DFT results

Task: estimate the optPBE-vdW result for a (0001)-oriented surface of Pt-Ag compound Pt4Ag in R-3m, no. 166 (11.6 Å thick).
Answer: calculated bandgap energy 0.00 eV

Q: What does HSE06 hybrid DFT give for a (010)-oriented surface of Ti-In compound Ti4In in Immm, no. 71 (7.8 Å thick)?
A: The calculated bandgap energy is 0.00 eV.

Q: What does TM give for HfTi2SiO8(010) in Imm2, no. 44 (9.7 Å thick)?
A: The calculated bandgap energy is 1.29 eV.

Q: What does GGA-PBEsol give for the (010) surface of Ta3Mo in Immm (4.6 Å film)?
A: The calculated bandgap energy is 0.00 eV.